[r²SCAN ΔSCF on r²SCAN+rVV10 geometries] surface-hydroxylated m-HfO₂(1̄11) (2.3 OH_t and 2.3 OH_br per nm²), surface Hf atom (bonded to 6 O, and to Br of the adsorbate; 1.5 Å below the adsorbate-free surface's top heavy atom; one of 2 alike) beside intact adsorbed SiBr4, coverage 0.76 per nm² (remark: its lab check passed, but had no case like this; partly dissociated, with a bond stretched by over 18%; its calibration, in a metal, may not carry over; at best metastable, as a reacted form is lower; less sure for a transition metal in a compound): Hf 4f7/2 core-level binding energy (CLBE, from the surface's pre-adsorption vacuum level, aligned to one measured peak) = 21.62 eV